Calculated properties

Formula; Symmetry; Case; Functional; Remark; Result
Y3Te2; C2/m, No. 12; -; r2SCAN+rVV10; -; "surface energy weighted by Wulff facet area fractions 0.666 J/m2; area fraction of the dominant facet family in the Wulff shape 54 %; flatness of the equilibrium crystal shape 1.01; elongation of the Wulff shape 1.05; formation energy of a 5 nm nanoparticle -0.959 eV atom⁻¹"
ZrNiGe; P-62m, No. 189; -; r²SCAN; -; "surface energy weighted by Wulff facet area fractions 1.642 J/m2; flatness of the equilibrium crystal shape 1.03; elongation of the Wulff shape 1; equilibrium morphology sphericity 0.94; formation energy of a 5 nm nanoparticle -0.494 eV atom⁻¹"
Hf2TcGa2; Pbam, No. 55; -; r²SCAN; -; "surface energy weighted by Wulff facet area fractions 2.11 J/m2; area fraction of the dominant facet family in the Wulff shape 24 %; flatness of the equilibrium crystal shape 1.014; elongation of the Wulff shape 1.02; equilibrium morphology sphericity 0.96; formation energy of a 5 nm nanoparticle -0.296 eV atom⁻¹"
NiAsO3; P-31m, No. 162; -; r2SCAN+U; -; "surface energy weighted by Wulff facet area fractions 0.81 J/m2; area fraction of the dominant facet family in the Wulff shape 42 %; flatness of the equilibrium crystal shape 1.06; elongation of the Wulff shape 1; equilibrium morphology sphericity 0.91; formation energy of a 5 nm nanoparticle -1.223 eV atom⁻¹"
tetragonal rutile SnO2; -; face: (3 0 1); r2SCAN+rVV10; -; "surface energy weighted by Wulff facet area fractions 1.79 J/m2; area fraction of the dominant facet family in the Wulff shape 32 %; flatness of the equilibrium crystal shape 1; elongation of the Wulff shape 1.25; equilibrium morphology sphericity 0.944; formation energy of a 5 nm nanoparticle -1.783 eV atom⁻¹"
Ca2SnO4; Pbam, No. 55; -; GGA-PBEsol; -; "surface energy weighted by Wulff facet area fractions 1.07 J/m2; area fraction of the dominant facet family in the Wulff shape 38 %; flatness of the equilibrium crystal shape 1.05; elongation of the Wulff shape 1.43; equilibrium morphology sphericity 0.89; formation energy of a 5 nm nanoparticle -2.461 eV atom⁻¹"
Sc5Mo2; I4/mmm, No. 139; -; GGA-PBEsol; -; "surface energy weighted by Wulff facet area fractions 1.441 J/m2; area fraction of the dominant facet family in the Wulff shape 31 %; flatness of the equilibrium crystal shape 1.39; elongation of the Wulff shape 1; equilibrium morphology sphericity 0.92; formation energy of a 5 nm nanoparticle 0.274 eV atom⁻¹"
ZnIn2SnP4; I-4; -; r²SCAN; -; "surface energy weighted by Wulff facet area fractions 0.81 J/m2; area fraction of the dominant facet family in the Wulff shape 49 %; flatness of the equilibrium crystal shape 1.01; elongation of the Wulff shape 1; equilibrium morphology sphericity 0.95; formation energy of a 5 nm nanoparticle -0.166 eV atom⁻¹"
NiFeGaO4; P4122, No. 91; -; r²SCAN; -; "surface energy weighted by Wulff facet area fractions 1.565 J/m2; area fraction of the dominant facet family in the Wulff shape 35 %; flatness of the equilibrium crystal shape 1.01; elongation of the Wulff shape 1; equilibrium morphology sphericity 0.94; formation energy of a 5 nm nanoparticle -1.559 eV atom⁻¹"
Zr4PdGa; I422, No. 97; -; r²SCAN; -; "surface energy weighted by Wulff facet area fractions 1.74 J/m2; flatness of the equilibrium crystal shape 1.01; elongation of the Wulff shape 1; equilibrium morphology sphericity 0.97; formation energy of a 5 nm nanoparticle -0.216 eV atom⁻¹"
Li5Sr3Cd2; Cmmm, No. 65; -; r2SCAN+rVV10; -; "surface energy weighted by Wulff facet area fractions 0.50 J/m2; area fraction of the dominant facet family in the Wulff shape 31 %; flatness of the equilibrium crystal shape 1.138; elongation of the Wulff shape 1.1; equilibrium morphology sphericity 0.94; formation energy of a 5 nm nanoparticle 0.031 eV atom⁻¹"
CsCl-type ScZn; -; -; GGA-PBEsol; -; "surface energy weighted by Wulff facet area fractions 1.524 J/m2; area fraction of the dominant facet family in the Wulff shape 59 %; flatness of the equilibrium crystal shape 1; elongation of the Wulff shape 1; equilibrium morphology sphericity 0.96; formation energy of a 5 nm nanoparticle -0.172 eV atom⁻¹"
rock-salt TiN; Fm-3m; -; GGA-PBEsol; -; "surface energy weighted by Wulff facet area fractions 1.53 J/m2; flatness of the equilibrium crystal shape 1; elongation of the Wulff shape 1; formation energy of a 5 nm nanoparticle -1.788 eV atom⁻¹"
V4GaC2; P63/mmc, No. 194; -; r²SCAN; -; "surface energy weighted by Wulff facet area fractions 2.67 J/m2; area fraction of the dominant facet family in the Wulff shape 29 %; flatness of the equilibrium crystal shape 1; elongation of the Wulff shape 1.11; equilibrium morphology sphericity 0.93; formation energy of a 5 nm nanoparticle -0.337 eV atom⁻¹"
Ni2Ir; Immm, No. 71; -; r²SCAN; -; "surface energy weighted by Wulff facet area fractions 2.28 J/m2; flatness of the equilibrium crystal shape 1.01; elongation of the Wulff shape 1.04; equilibrium morphology sphericity 0.93; formation energy of a 5 nm nanoparticle 0.240 eV atom⁻¹"
Fe5Co4; I4/mmm, No. 139; -; r²SCAN; -; "surface energy weighted by Wulff facet area fractions 2.762 J/m2; flatness of the equilibrium crystal shape 1; elongation of the Wulff shape 1; formation energy of a 5 nm nanoparticle 0.047 eV atom⁻¹"
KLiO; I4/mmm, No. 139; -; r2SCAN+rVV10; -; "surface energy weighted by Wulff facet area fractions 0.33 J/m2; area fraction of the dominant facet family in the Wulff shape 65 %; flatness of the equilibrium crystal shape 1; elongation of the Wulff shape 1.12; equilibrium morphology sphericity 0.849; formation energy of a 5 nm nanoparticle -1.438 eV atom⁻¹"
Ti2FeIrSb2; I-42d, No. 122; -; r²SCAN; -; "surface energy weighted by Wulff facet area fractions 1.68 J/m2; flatness of the equilibrium crystal shape 1.01; elongation of the Wulff shape 1; equilibrium morphology sphericity 0.96; formation energy of a 5 nm nanoparticle -0.385 eV atom⁻¹"
Mn13Fe2; P-421m; -; r²SCAN; -; "surface energy weighted by Wulff facet area fractions 1.805 J/m2; area fraction of the dominant facet family in the Wulff shape 26 %; flatness of the equilibrium crystal shape 1.05; elongation of the Wulff shape 1; equilibrium morphology sphericity 0.97; formation energy of a 5 nm nanoparticle 0.262 eV atom⁻¹"
rutile-type IrO2; -; -; r2SCAN+rVV10; -; "surface energy weighted by Wulff facet area fractions 2.25 J/m2; area fraction of the dominant facet family in the Wulff shape 44 %; flatness of the equilibrium crystal shape 1; elongation of the Wulff shape 1.02; equilibrium morphology sphericity 0.927; formation energy of a 5 nm nanoparticle -0.796 eV atom⁻¹"
Gd3InO6; Ia-3, No. 206; -; r²SCAN; -; "surface energy weighted by Wulff facet area fractions 0.921 J/m2; flatness of the equilibrium crystal shape 1; elongation of the Wulff shape 1; formation energy of a 5 nm nanoparticle -3.090 eV atom⁻¹"
BaMg12; I4/mmm, No. 139; -; GGA-PBEsol; -; "surface energy weighted by Wulff facet area fractions 0.74 J/m2; area fraction of the dominant facet family in the Wulff shape 20 %; flatness of the equilibrium crystal shape 1.08; elongation of the Wulff shape 1; equilibrium morphology sphericity 0.97; formation energy of a 5 nm nanoparticle 0.098 eV atom⁻¹"
CaAlBi; I4/mmm; -; r2SCAN+rVV10; with most of the surface rearranged; "surface energy weighted by Wulff facet area fractions 0.49 J/m2; flatness of the equilibrium crystal shape 1; elongation of the Wulff shape 1.02"
Zr5TaSi4; P4/mbm, No. 127; -; r²SCAN; -; "surface energy weighted by Wulff facet area fractions 2.144 J/m2; area fraction of the dominant facet family in the Wulff shape 41 %; flatness of the equilibrium crystal shape 1.05; elongation of the Wulff shape 1; equilibrium morphology sphericity 0.96; formation energy of a 5 nm nanoparticle -0.594 eV atom⁻¹"
GdB; R-3m; -; r2SCAN+rVV10; -; "surface energy weighted by Wulff facet area fractions 1.26 J/m2; area fraction of the dominant facet family in the Wulff shape 24 %; flatness of the equilibrium crystal shape 1.43; elongation of the Wulff shape 1; equilibrium morphology sphericity 0.94; formation energy of a 5 nm nanoparticle -0.234 eV atom⁻¹"
FeCo4Ni4; I4/mmm; -; r²SCAN; -; "surface energy weighted by Wulff facet area fractions 2.34 J/m2; area fraction of the dominant facet family in the Wulff shape 57 %; flatness of the equilibrium crystal shape 1; elongation of the Wulff shape 1.019; equilibrium morphology sphericity 0.94; formation energy of a 5 nm nanoparticle 0.184 eV atom⁻¹"
Sc3GeSe2; Immm, No. 71; -; r²SCAN; -; "surface energy weighted by Wulff facet area fractions 0.69 J/m2; flatness of the equilibrium crystal shape 1.041; elongation of the Wulff shape 1.02; equilibrium morphology sphericity 0.82; formation energy of a 5 nm nanoparticle -1.474 eV atom⁻¹"
Hf3SnO8; P-1, No. 2; -; r2SCAN+rVV10; -; "surface energy weighted by Wulff facet area fractions 1.61 J/m2; area fraction of the dominant facet family in the Wulff shape 22 %; flatness of the equilibrium crystal shape 1.1; elongation of the Wulff shape 1.01; equilibrium morphology sphericity 0.897; formation energy of a 5 nm nanoparticle -3.191 eV atom⁻¹"
Sc2InSe; P63/mmc, No. 194; face: (1 0 5); r2SCAN+rVV10; -; "surface energy weighted by Wulff facet area fractions 1.02 J/m2; area fraction of the dominant facet family in the Wulff shape 50 %; flatness of the equilibrium crystal shape 1; elongation of the Wulff shape 1.6; equilibrium morphology sphericity 0.92; formation energy of a 5 nm nanoparticle -0.965 eV atom⁻¹"
La2O2Te; I4/mmm, No. 139; face: (0 0 1); r2SCAN+rVV10; -; "surface energy weighted by Wulff facet area fractions 0.90 J/m2; flatness of the equilibrium crystal shape 1.32; elongation of the Wulff shape 1; equilibrium morphology sphericity 0.91; formation energy of a 5 nm nanoparticle -3.177 eV atom⁻¹; relative area of the {001} form in the equilibrium morphology 6 %"
KScO2; R-3m, No. 166; -; r2SCAN+rVV10; -; "surface energy weighted by Wulff facet area fractions 0.81 J/m2; area fraction of the dominant facet family in the Wulff shape 87 %; flatness of the equilibrium crystal shape 1; elongation of the Wulff shape 1.05; equilibrium morphology sphericity 0.84; formation energy of a 5 nm nanoparticle -2.990 eV atom⁻¹"
Sr2Mg13Zn4; C2/m; -; r2SCAN+rVV10; -; "surface energy weighted by Wulff facet area fractions 0.876 J/m2; area fraction of the dominant facet family in the Wulff shape 16 %; flatness of the equilibrium crystal shape 1.01; elongation of the Wulff shape 1.05; equilibrium morphology sphericity 0.96; formation energy of a 5 nm nanoparticle 0.063 eV atom⁻¹"